Simulation summary

Crystal	Space group	System	Method	Remark	Result
Si(001)-2×1 with adsorbed H on all spectator sites	-	band of the Ge-H stretch of GeH bonded to three Si (one mode per cell) at the reacting site after the step Cl* + H* → HCl(g) (with one atom from each of two neighbouring top atoms that aren't dimerised (SiH-Cl and GeH-H); each site atom also has an outer H), simulation cell of 2.4 nm²	r2SCAN+rVV10	the product may have lower forms	ν̃_harm 2070 cm⁻¹; ν_anh (Morse estimate) 1991 cm⁻¹; harmonic wavenumber ν̃ of the deuterated analogue (D instead of H) 1474 cm⁻¹
monoclinic HfO2	P21/c	Ba on Hf's site next to interstitial H, charge -1, C1 symmetry, local vibrational mode: the 2nd highest of 2, a bend or wag of H across its bond to O	HSE06 at r2SCAN's lattice	-	ν_harm 1021 cm⁻¹
β-Si3N4(0001) (NH2: 6.0 nm⁻², NH: 6.0 nm⁻²)	-	band of the umbrella of SiH3 bonded to N (mixed with the antisymmetric deformation of SiH3 bonded to N; one mode per cell) at the reacting site after the step N-H* + SiH3(NiPr2) → N-SiH3* + HNiPr2, simulation cell of 1.5 nm²	r2SCAN+rVV10	such values missed their lab check in r2SCAN+rVV10; the product may have lower forms	ν̃_harm 1001 cm⁻¹
α-cristobalite SiO2(101) with 4.9 single silanols per nm²	-	band of the Si-O stretch of O bonded to Hf and Si (mixed with the Hf-O stretch of O bonded to Hf and Si; one mode per cell) at the reacting site before the step Hf-O-H* + HfCl4 → Hf-O-HfCl3* + HCl (earlier: HfCl4 binds at O-H and loses Cl as HCl, then H2O replaces the grafted group's Cl with OH, releasing HCl (three times)), 1.6 nm² cell	GGA-PBEsol	such values missed their lab check in r2SCAN+rVV10	ν̃_harm 1037 cm⁻¹